First-principles data

## monoclinic ZrO2 (space group P21/c), V_O–La_Zr, charge -2, spin 1/2, on the O site with 3 Zr at a mean 2.09 Å, about C1 symmetry, nucleus: Zr with 7 O at 2.11 to 2.26 Å, 3.27 Å from the atom with the most spin
hybrid DFT (HSE06) results
remark: hardly checked against measurements for such a metal; much of the isotropic part may be the PAW potential's error; the isotropic part is numerically unsure by about 3 MHz; the orbital term is left out, and may be large; the isotropic part lacks core polarization
isotropic component of the ⁹¹Zr hyperfine tensor: 26.6 MHz